CuBSeS (P$\bar{4}$, #81) (2 + 2 superlattice) was studied in evGW0@PBEsol, where its strong-absorption onset (α = 10 μm⁻¹) equals 3.307 eV, its power reflection coefficient at 589 nm equals 25.61 %, its n(589 nm) equals 3.049, its extinction coefficient k at 589 nm equals 0.000, its n(193 nm) equals 2.489 and its extinction coefficient k at 193 nm equals 1.091.
GaAlFe$_2$Co$_4$ (P4/mmm, #123) (1 + 1 superlattice) was studied in DFT (PBEsol), where its DOS within ~0.4 eV of E$_F$ equals 0.496 states/eV per atom, its DOS spin polarization near E$_F$ equals -12.98 %, its maximum spin magnetic moment on a single atom equals 2.727 μB, its MCA energy (positive for easy-axis anisotropy) equals 0.000 meV atom⁻¹, its uniaxial magnetocrystalline anisotropy constant K$_u$ (positive for easy axis) equals 0.006 MJ/m³ and its orbital part of the moment on the most strongly magnetic element equals 0.050 μB.